Computed values

Nb$_{11}$BiSr$_{8}$Tl$_{3}$RbO$_{40}$ in Pm, no. 6 / r2SCANh / average volume per atom 14.6 Å^3/atom
HfBi2 in Pnnm, (130) surface / r2SCAN+rVV10 / surface energy γ 0.91 J m⁻²
Sc$_{2}$CBi in R$\bar{3}$m, no. 166 / r2SCAN / net magnetization 0.00 μB/atom
RhAlF$_{6}$ in Fm$\bar{3}$m, no. 225 / HSE06 / theoretical VBM–CBM gap 3.71 eV